{"formula": "trigonal HfMoCN", "sg": "P3, No. 143", "xc": "PBEsol", "a-axis length [Å]": 5.261, "lattice parameter c [Å]": 5.833}